Calculated properties

crystal	space group	functional	m$_{e}$* [m0]
CsHgNO$_{3}$Cl$_{2}$	P6$_{3}$/mmc	optB88-vdW	1.00